Zr3VRu4 (P4/mmm)
functional: r2SCAN
density of electronic states at εF: 0.37 per eV per atom

cubic Mn2TiHf (#225)
functional: r2SCAN
density of electronic states at εF: 1.35 per eV per atom

HfTa2AlC2 (P63/mmc)
functional: r2SCAN
density of electronic states at εF: 0.25 per eV per atom

Nb3Mn8Ru (P3m1)
functional: r2SCAN
density of electronic states at εF: 0.58 per eV per atom

Zr2Ir3Si (R-3m)
functional: r2SCAN
density of electronic states at εF: 0.48 per eV per atom

YRh2Sn (P63/mmc)
functional: r2SCAN
density of electronic states at εF: 0.62 per eV per atom

trigonal BiY3S2 (#164)
functional: r2SCAN
density of electronic states at εF: 0.35 per eV per atom

tetragonal GaAg15Mg4 (#123)
functional: r2SCAN
density of electronic states at εF: 0.29 per eV per atom